compound  space group  method  result
La₂NiSe  Cmcm  r2SCAN+rVV10  Bader partial charge averaged over La sites 1.34 e; Bader partial charge averaged over Ni sites -1.20 e; Bader partial charge averaged over Se sites -1.48 e
Ca₄MgAu  C2/c  r2SCAN meta-GGA  Bader partial charge averaged over Ca sites 1.13 e; Bader partial charge averaged over Mg sites -2.24 e; Bader partial charge averaged over Au sites -2.27 e
HfZrCo2Zn  Imm2  r2SCAN meta-GGA  Bader partial charge averaged over Hf sites 1.39 e; Bader partial charge averaged over Zr sites 1.41 e; Bader partial charge averaged over Co sites -1.21 e; Bader partial charge averaged over Zn sites -0.39 e
CaZrFe₂Si₂C  Cm  r2SCAN meta-GGA  Bader partial charge averaged over Ca sites 1.35 e; Bader partial charge averaged over Zr sites 1.71 e; Bader partial charge averaged over Fe sites -0.12 e; Bader partial charge averaged over Si sites -0.67 e; Bader partial charge averaged over C sites -1.48 e
Hf4VIr3  I4/mmm  r2SCAN meta-GGA  Bader partial charge averaged over Hf sites 1.53 e; Bader partial charge averaged over V sites 0.12 e; Bader partial charge averaged over Ir sites -2.08 e
(TeCl₃)(AsF₆)  P2₁/c  r2SCAN+rVV10  Bader partial charge averaged over As sites 3.25 e; Bader partial charge averaged over Te sites 2.03 e; Bader partial charge averaged over Cl sites -0.37 e; Bader partial charge averaged over F sites -0.70 e
ScPtZn₄  Pmma  r2SCAN meta-GGA  Bader partial charge averaged over Sc sites 1.57 e; Bader partial charge averaged over Pt sites -1.36 e; Bader partial charge averaged over Zn sites -0.05 e
VFe₅Al₄  P4/mmm  r2SCAN meta-GGA  Bader partial charge averaged over V sites 1.00 e; Bader partial charge averaged over Fe sites -1.24 e; Bader partial charge averaged over Al sites 1.30 e